First-principles data

r2SCAN+rVV10 gives a loss peak (mostly the bend of OH bonded to Al and Si) in the infrared difference spectrum (after less before, reacting groups only, field normal to the surface, 20 cm-1 line width) of the step Al-O-H* + Hf(NMe2)4 → Al-O-Hf(NMe2)3* + HNMe2 (earlier: AlMe3 monomer binds at O-H and loses Me as CH4, then H2O replaces the grafted group's Me with OH, releasing CH4 (twice)) on α-cristobalite SiO2(101) surface with 4.9 single silanol groups per nm² (slab model with a cell area of 1.6 nm²) (remark: not checked against measurements; the product may have lower forms) a lost infrared intensity, normalised to one cell and quoted for a single line of matching height of 190 km/mol.